Simulation summary

With RPBE//r2SCAN+rVV10, we obtain for the etch step (*O)2SiF2 + CH3F(g) → (*O)SiF3 + *OCH3 (CH3F breaking the Si-O back bond; once the site has reacted with 1 HF) on (101)-oriented SiO2 in the alpha-cristobalite phase with 4.9 surface F atoms per nm² (periodic slab with a lateral area of 1.63 nm²) (remark: not checked against measurements) an adsorption energy before reaction (negative if bound) of 0.08 eV, a reaction energy (from the separated reactants to the product) of 0.36 eV and a reaction energy (from the separated reactants to the product, at the best site found) of 0.18 eV.